r2SCAN+rVV10 gives 4H-SiC(000-1) with one H per top C atom, after an uptake of 4.1 HCl nm⁻² (surface unit cell of 0.98 nm²) (remark: a rebuilt layer, which a real surface needn't reach; from a provisional projection; on the hexagonally stacked one of this polytype's two terraces) an average ICOHP per intact Si–C backbond prior to modification, for raised surface Si coordinated to 3 added Cl of -7.27 eV and an ICOHP on the modified surface averaged over the intact backbonds to C neighbors of a raised surface Si bearing 3 added Cl of -7.29 eV.